First-principles data

formula & system & method & remark & result \\
\hline
low-density a-InGaZnO4 (ρ = 5.24 g/cm³) & O atom (bonded to 1 In, 1 Ga and 2 Zn at 1.85 to 2.16 Å), defect-free, quenched sample 2 & DFT-r2SCAN & such values missed their lab check; a learned potential made the glass; the sign means little, as η is near 1 & oxygen-17 quadrupolar coupling C_Q 2.66 MHz; asymmetry parameter η of the electric field gradient tensor 0.91 \\
amorphous InZnO_x (In/Zn = 1/2) & O atom (bonded to 3 In; to 3 In and 1 Zn without the defect; 3.07 Å from the defect) at an O vacancy (charge +2; the missing O was bonded to 1 In and 3 Zn; nearest metals Zn at 2.0 Å, Zn at 2.2 Å, In at 2.4 Å, Zn at 2.7 Å and Zn at 3.3 Å) & DFT-r2SCAN & such values missed their lab check; a learned potential made the glass; includes a lasting rearrangement of the glass & oxygen-17 quadrupolar coupling C_Q 2.19 MHz; asymmetry parameter η of the electric field gradient tensor 0.19 \\
a-In–Ga–Zn–O with cation ratio In:Ga:Zn = 1:3:2 & O atom (bonded to 2 Ga and 1 Zn at 1.84 to 2.01 Å) (the higher in coupling of 2 such), defect-free, quenched sample 2 & HSE06 on r2SCAN geometries & such values missed their lab check; a learned potential made the glass & oxygen-17 quadrupolar coupling C_Q 5.21 MHz \\
amorphous In-Ga-Zn oxide (In:Ga:Zn = 1:1:2) & O atom (bonded to 1 Ga and 3 Zn; 2.54 Å from the defect) at interstitial H (charge +1; as a hydroxyl; nearest metals Ga at 2.5 Å, Zn at 2.6 Å, Zn at 2.6 Å, Ga at 2.7 Å and In at 2.7 Å) & DFT-r2SCAN & such values missed their lab check; a learned potential made the glass & oxygen-17 quadrupolar coupling C_Q -1.25 MHz; asymmetry parameter η of the electric field gradient tensor 0.73 \\
amorphous InZnO_x (In/Zn = 1/1) & O atom (bonded to 3 In and 1 Zn; 3.21 Å from the defect) at an O vacancy (charge +2; the missing O was bonded to 4 In; nearest metals In at 2.1 Å, In at 2.3 Å, In at 2.3 Å, In at 2.6 Å and Zn at 3.0 Å) & DFT-r2SCAN & such values missed their lab check; a learned potential made the glass; the sign means little, as η is near 1 & oxygen-17 quadrupolar coupling C_Q -1.78 MHz; asymmetry parameter η of the electric field gradient tensor 0.98 \\
amorphous In2O3 & O atom (bonded to 3 In at 2.00 to 2.14 Å), defect-free, quenched sample 1 & LAK on r2SCAN geometries & such values missed their lab check; a learned potential made the glass & oxygen-17 quadrupolar coupling C_Q 4.80 MHz \\
amorphous In-Ga oxide (In:Ga = 2:1) & O atom (bonded to 3 In at 2.05 to 2.10 Å), defect-free, quenched sample 2 & r2SCAN with semicore states & such values missed their lab check; a learned potential made the glass & oxygen-17 quadrupolar coupling C_Q 5.35 MHz \\
amorphous In-Ga-Zn oxide (In:Ga:Zn = 4:2:3) & O atom (bonded to 2 In and 1 Ga; 3.14 Å from the defect) at an O vacancy holding one H (charge -1; as H on metal; the missing O was bonded to 1 In, 1 Ga and 2 Zn; nearest metals Zn at 1.6 Å, In at 2.0 Å, In at 2.2 Å, Zn at 2.3 Å and Ga at 3.0 Å) & HSE06 on r2SCAN geometries & such values missed their lab check; a learned potential made the glass; it may ionize in a larger cell; metals trap two of the electrons, and in HSE06 such forms are almost never as stable as charge +1 & oxygen-17 quadrupolar coupling C_Q 6.07 MHz \\
amorphous In-Ga-Zn oxide (In:Ga:Zn = 1:4:1) & O atom (bonded to 2 In and 2 Ga; 3.42 Å from the defect) at an O vacancy (charge 0; the missing O was bonded to 1 In and 2 Ga; nearest metals Ga at 1.6 Å, Ga at 1.7 Å, In at 2.0 Å, Ga at 3.0 Å and Ga at 3.3 Å) & HSE06 on r2SCAN geometries & such values missed their lab check; a learned potential made the glass; the sign means little, as η is near 1 & oxygen-17 quadrupolar coupling C_Q 2.40 MHz \\
a-In–Ga–Zn–O with cation ratio In:Ga:Zn = 1:1:4 & O atom (bonded to 2 In and 2 Zn; 2.93 Å from the defect) at interstitial H (charge -1; as H on metal; nearest metals Zn at 1.7 Å, In at 1.9 Å, Zn at 2.5 Å, In at 2.9 Å and Zn at 3.2 Å) & HSE06 on r2SCAN geometries & such values missed their lab check; a learned potential made the glass; usually not the lowest form at this charge; the sign means little, as η is near 1 & oxygen-17 quadrupolar coupling C_Q 3.54 MHz \\
amorphous form of Ga2O3 & O atom (bonded to 3 Ga; 1.74 Å from the defect) at an O vacancy holding two H (charge +2; as one H on metal and a hydroxyl; the missing O was bonded to 3 Ga; nearest metals Ga at 1.8 Å, Ga at 1.9 Å, Ga at 2.4 Å, Ga at 3.1 Å and Ga at 3.5 Å) & DFT-r2SCAN & such values missed their lab check; a learned potential made the glass & oxygen-17 quadrupolar coupling C_Q 5.36 MHz; asymmetry parameter η of the electric field gradient tensor 0.46 \\
amorphous In-Zn oxide (In:Zn = 2:1) & O atom (bonded to 3 In and 1 Zn; 3.84 Å from the defect) at interstitial H (charge -1; as H on metal; nearest metals In at 1.9 Å, In at 1.9 Å, In at 3.0 Å, In at 3.1 Å and In at 3.4 Å) & LAK on r2SCAN geometries & such values missed their lab check; a learned potential made the glass; the structure isn't a minimum in HSE06; usually not the lowest form at this charge & oxygen-17 quadrupolar coupling C_Q -2.43 MHz \\